First-principles data

| Compound | Space group | Case | Functional | Remark | Result |
|---|---|---|---|---|---|
| perovskite SrTiO3 | - | (111) film at +1% biaxial strain, space group Cc | HSE06 on r²SCAN+rVV10 geometries | not checked against measurements | calculated band gap 3.54 eV |
| fluorinated (-111) facet of m-HfO2 carrying 18.3 F per square nanometre | - | ligand transfer F* + SiCl4 → Cl* + SiFCl3, which hands Cl to a top Hf atom (originally bonded to 5 F and 3 O; already with 1 Cl in place of as many F), surface unit cell of 1.31 nm² | rev-vdW-DF2//r²SCAN+rVV10 | not checked against measurements; the starting surface has a lower form; the surface is metastable, as it has a lower form | E_ads before reaction (negative = bound) -0.35 eV; E_rxn, isolated reactants to isolated products 1.17 eV; reaction energy from the separated reactants to the adsorbed products, before desorption 0.52 eV; desorption energy (E_des) of the gas-phase product 0.65 eV |
| HfSiO4/Si(001) heterojunction | - | interface 1, the upper (001) face of Si against HfSiO4 | HSE06 hybrid DFT | one small model of the interface; this method missed its lab check | height of the Si valence band maximum above that of amorphous HfSiO4 2.76 eV; conduction band edge offset between Si and amorphous HfSiO4 (positive when the Si edge is lower) 2.02 eV |
| wurtzite GaN | P63mc | Al on Ga's site next to interstitial N, charge +1, spin 1, about Cs symmetry, nucleus: Ga with 4 N at 1.92 to 1.95 Å, 5.44 Å from the atom with the most spin, mean of 2 alike | r²SCAN on HSE06 geometries | the isotropic part lacks core polarization; in a test radical the isotropic part was over 25% off the all-electron value | A_iso(⁶⁹Ga) 8.16 MHz; ⁶⁹Ga anisotropic hyperfine parameter b (A∥ = a + 2b) 1.02 MHz |
| bixbyite In2O3 | No. 206 | substitutional Li impurity at the In site (Li_In), charge-state-specific ground-state geometry | HSE06 hybrid DFT | not checked against measurements | hydrostatic strain-induced shift in formation energy for charge state q = 0 at ΔV/V = -1.5% -53 meV; hydrostatic strain-induced shift in formation energy for charge state q = 0 at ΔV/V = +1.5% 38 meV; change in defect formation energy at -2% biaxial strain in the (001) plane, most favorable orientation, charge state 0 -292 meV; change in defect formation energy at +2% biaxial strain in the (001) plane, most favorable orientation, charge state 0 -92 meV; change in defect formation energy at -1% strain under uniaxial stress along [110] for charge state 0, most favorable orientation -97 meV; change in defect formation energy at +1% strain under uniaxial stress along [110] for charge state 0, most favorable orientation -12 meV |
| a shorted capacitor of tetragonal (P4mm) PbTiO3 (001) between SrO-ended SrRuO3(001) electrodes | - | 17 cation planes thick, ending in TiO2, cubic perovskite SrRuO3 strained to fit the film, abrupt single-domain model, with Zr in place of all the outermost cations at its top interface, polarized away from the top interface | LDA on r²SCAN+rVV10 geometries | not checked against measurements; sensitive to spin; carriers spilled into the film in r2SCAN+rVV10, so barriers and fields reflect a pinned band edge, not the interface; sensitive to spin in the reference capacitor; carriers spilled into the film in r2SCAN+rVV10, so barriers and fields reflect a pinned band edge, not the interface in the reference capacitor | electron barrier shift ΔΦe at the upper interface (nonstoichiometric minus stoichiometric) -0.39 eV |
| ZrO2, tetragonal, S.G. P42/nmc, cation sites 3.12% Y and 3.12% V | - | zero pressure, one Zr30YVO64 SQS | r²SCAN+rVV10 | - | average dynamical charge of Y, Born (transverse) 4.03 e; average dynamical charge of Zr, Born (transverse) 5.46 e; average dynamical charge of V, Born (transverse) 4.80 e; average dynamical charge of O, Born (transverse) -2.70 e |
| alpha-quartz SiO2 | - | As–H defect pair (As_Si–H_i), μ_tot(q = -1) = 1 μB, μ_tot(q = -2) = 0 μB, q = -1 in a metastable atomic configuration | DD-r²SCAN | one charge is never the lowest (negative U); the pair isn't bound at some charges | ε(2-/-) − Ev 8.28 eV; Ec − ε(2-/-) 2.30 eV |
| gaseous BBr3(SMe2) | - | name: tribromo(dimethyl sulfide)boron | binary-encounter-Bethe (BEB) theory on Hartree-Fock orbitals with an ωB97M-V threshold | not checked against measurements | Maxwellian-averaged ionization rate coefficient at an electron temperature of 2 eV 6.9e-16 m³/s; Maxwellian-averaged ionization rate coefficient at an electron temperature of 3 eV 5.6e-15 m³/s; Maxwellian-averaged ionization rate coefficient at an electron temperature of 5 eV 3.5e-14 m³/s; Maxwellian-averaged ionization rate coefficient at an electron temperature of 10 eV 1.7e-13 m³/s |
| w-AlN | - | Bi on Al's site, with the pure elements as reservoirs | rev-vdW-DF2 with HSE06 band edges | not checked against measurements | E_form (EF at midgap) 7.38 eV; equilibrium charge state for a mid-gap Fermi level 0.00 e |
| H_i in low-density a-InGaZnO4 (ρ = 5.24 g/cm³) | - | realization no. 5 of the 168-atom cell | r²SCAN + transition-state theory | a learned potential made the glass; the activation energy is too high, to judge by measurements | log10 of the defect diffusivity in cm²/s, charge +1, 100 °C -15.2; log10 of the defect diffusivity in cm²/s, charge +1, 200 °C -12.4; log10 of the defect diffusivity in cm²/s, charge +1, 300 °C -10.6; log10 of the defect diffusivity in cm²/s, charge +1, 400 °C -9.4 |
| amorphous 2:2:1 indium-gallium-zinc oxide | - | metal with a share of the trapped electrons at interstitial H (charge -1; with two electrons trapped on metals) | r2SCAN meta-GGA | such values missed their lab check; a learned potential made the glass; some sites may ionize in a larger cell; some sites aren't minima in HSE06; some sites include a lasting rearrangement of the glass; most sites are probably less stable than at charge +1 | ⁶⁷Zn QCC magnitude (C_Q), avg. of 6 sites where the metal is Zn 23.5 MHz; smallest absolute ⁶⁷Zn NQCC (C_Q) of 6 sites with Zn in that position 6.7 MHz; ⁶⁷Zn NMR quadrupolar coupling magnitude abs(C_Q), highest of 6 Zn sites 32.1 MHz; 1σ width of the distribution of zinc-67 quadrupolar coupling (C_Q) magnitudes over 6 Zn sites 9.9 MHz; ⁷¹Ga QCC magnitude (C_Q), avg. of 10 sites where the metal is Ga 22.6 MHz; lowest absolute value of e²qQ/h (C_Q) for ⁷¹Ga among 10 such sites occupied by gallium 14.9 MHz |
| bare Cu(111) | - | surface Cu atom (bonded to 9 Cu, and to Si of the adsorbate; level with the adsorbate-free surface's top heavy atom; Cu-Cu 2.48 to 2.61 Å, Cu-adsorbate Si 2.27 Å; one of 2 alike) beside intact adsorbed SiCl2, coverage 1.14 per nm² | RPBE ΔSCF on r²SCAN+rVV10 geometries | its lab check passed, but had no case like this; at best metastable, as a reacted form is lower | Cu 2p3/2 core-level binding energy relative to EF (calibrated against one experimental peak) 933.13 eV; Cu 2p3/2 binding energy shift relative to the substrate peak 0.32 eV |
| gas-phase electron–CHFCl2 collision process yielding the CHFCl⁺ fragment ion, a neutral Cl atom and 2 free electrons | - | - | r²SCAN-D4//ωB97X-D3(BJ) | - | thermochemical threshold at 0 K 11.81 eV |
| Ir_4 cluster on the clean RuO2(110) surface | - | most stable structure located, not reacted with the substrate | r²SCAN+rVV10 | this method missed its lab check; the slab's magnetism may be an artefact | energy per atom relative to the bulk metal 1.96 eV; Eb/n relative to isolated gas-phase atoms (positive = bound) 5.62 eV |
| cubic GaAs | - | Ni at an interstitial site (Ni_i), neutral defects, 1 × 10²⁰ cm⁻³, 300 K, RTA | r²SCAN + T-matrix and Boltzmann transport | this method missed its lab check | phonon frequency at 50% thermal conductivity accumulation 1.4 THz; phonon mean free path at 50% cumulative thermal conductivity 240 nm |